First-principles data

[transition-state theory on ωB97M-V//r2SCAN+rVV10] amorphous Al2O3 with 7.2 OH per nm², Mo(CO)6 adsorbed on a full inhibitor layer of acetylacetone (enol) (bound by Hacac + OH* → C5H7O2* + H2O; 3.6 per nm²), less one molecule per cell,, 1.11 nm² cell (remark: not checked against measurements; one patch of a glass that a learned potential made; the slab has a lower form; with estimated vibrations): Arrhenius activation energy of molecular desorption at 250 °C = 0.43 eV, 150 °C rate constant for desorption as the intact molecule, as log10(k/s⁻¹) = 11.3, 250 °C rate constant for desorption as the intact molecule, as log10(k/s⁻¹) = 12.3, 350 °C rate constant for desorption as the intact molecule, as log10(k/s⁻¹) = 13.0
[r2SCAN] GaN:Te (P6_3mc, N_Te = 9.2×10²⁰ cm⁻³, substitutional on 2.08% of the N sublattice), periodic charge-neutral doping, pristine r2SCAN lattice constants (remark: the same calculation in HSE06 missed its lab check): relative shift in the optical (conductivity) effective mass caused by the spin–orbit interaction (undoped host, rigid-band model, matched electron concentration) = 0.0 %
[r2SCAN+rVV10] atomic N adsorbed on α-cristobalite SiO2(101) with 2.4 OSiMe3 and 2.4 OH per nm², adsorbate density 0.61 nm^-2 (remark: not checked against measurements; one of several forms of this termination; at best metastable, as a reacted form is lower in r2SCAN+rVV10): electronic adsorption energy ΔE_ads, exothermic negative = -0.15 eV, adsorption energy relative to ½ N2 = 4.65 eV
[HISS] chlorine substituting for oxygen in amorphous gallium zinc oxide with Ga:Zn = 1:1, at the oxygen site bound to gallium at 1.84 and 1.89 Å and to zinc at 1.91 Å before defect formation (remark: a learned potential made the glass; not checked against measurements; one site in one model): energy of reaction of ½Cl2 with the oxygen vacancy of charge 0 to give a filled site of charge +1 (Fermi level at the bottom of the conduction band, negative if energetically favourable) = -1.12 eV, energy of reaction of ½Cl2 with the oxygen vacancy of charge +2 to give a filled site of charge +1 (Fermi level at the bottom of the conduction band, negative if energetically favourable) = -3.20 eV
[rev-vdW-DF2//r2SCAN+rVV10] bare Cu(111), reaction [C4H9S]* + Hf(NEtMe)4 → NEtMe* + [C4H9S]Hf(NEtMe)3* (Hf(NEtMe)4 = tetrakis(ethylmethylamido)hafnium) at a full inhibitor layer of butanethiol (bound by BuSH → C4H9S* + ½ H2; 6.1 per nm²), 1.48 nm² cell (remark: not checked against measurements; a higher saddle may lie on the way; a surface atom is drawn up, over an unknown barrier; an inhibitor lifts off the surface, over an unknown barrier; from a constrained structure, not a true saddle): ETS − E(separated reactants) = 1.69 eV, surface reaction barrier starting from the adsorbed state = 2.22 eV
[RPBE//rev-vdW-DF2] surface reaction CH3C(O)O* + O* ⟶ CH2C(O)O* + OH* on the Mo(110) slab: Ea relative to separately adsorbed reactants = 1.46 eV
[rev-vdW-DF2] Si(110) covered with hydrogen except at the reacting site, band of the Si-Cl stretch of Cl bonded to Si (one mode per cell) at the reacting site after the step SiH2Cl2(g) → SiH2Cl* + Cl* (at two bonded surface atoms (bare Ge and bare Ge)), simulation cell of 1.3 nm² (remark: the product may have lower forms): mean length of the bonds involved in the stretch = 2.078 angstrom
[HSE06] cubic diamond (carbon), F substitutional (F_C), charge +2, spin 1/2, about C3v symmetry, nucleus: C with 4 C at 1.53 to 1.57 Å, 2.31 Å from the atom with the most spin, mean of 6 alike: isotropic ¹³C hyperfine coupling constant = 12.3 MHz, dipolar part of the ¹³C hyperfine interaction, (A∥ − A_iso)/2 = 1.34 MHz, N↑ − N↓ in the atom's Voronoi cell = 0.011 electrons, integrated s spin density inside the atomic PAW sphere = 0.002 electrons, p-projected spin magnetization within the atom's PAW sphere = 0.006 electrons
[PBE0-D3(BJ)//ωB97X-D3(BJ)] gas-phase dissociative ionization e⁻ + SiH3(iBu) → SiH2(iBu)⁺ + H + 2 e⁻ (remark: not checked against measurements): 0 K thermochemical limit for the reaction = 10.47 eV
[r2SCAN with semicore states] amorphous InGaZnO4, O atom (bonded to 2 In and 1 Ga at 1.85 to 2.22 Å), undefected host, quenched structure no. 8 (remark: such values missed their lab check; a learned potential made the glass): electric quadrupole coupling constant C_Q of the O-17 nucleus = 5.15 MHz
[harmonic transition-state theory on r2SCAN+rVV10//rev-vdW-DF2] the reaction TiI2* → TiI* + I* on Si-terminated TiSi(210) (axes b < c < a) (remark: the same calculation in rev-vdW-DF2 missed its lab check on barriers): log10 of the rate constant of the forward reaction in s⁻¹ at 200 °C = 0.8, log10 of the rate constant of the forward reaction in s⁻¹ at 300 °C = 2.9, log10 of the rate constant of the forward reaction in s⁻¹ at 400 °C = 4.4, log10 of the reverse rate constant in s⁻¹ at 300 °C, per site at unit coverages = 10.2
[r2SCAN+rVV10//rev-vdW-DF2] solid Al(C3H9As)Br3 (C3H9As has SMILES C[As](C)C), molecular crystal, P21/m symmetry, primitive-cell Z = 2, hypothetical structure with the Ga analogue as template (remark: the same calculation in rev-vdW-DF2 missed its lab check on differences between like compounds): ΔE_sub (static, no vibrations) = 104.6 kJ mol⁻¹, enthalpy of sublimation at 298 K = 100.1 kJ mol⁻¹